Computed values

* Zn2SnGeN4 in Pmn21, +1.5% biaxial strain in the (010) plane: hybrid DFT (HSE06) V/N 12.6 Å3/atom
* In7Sn2 in P-31m: rSCAN near-Fermi-level density of states (DOS, window half-width ≈ 0.2 eV) 0.534 states/eV per atom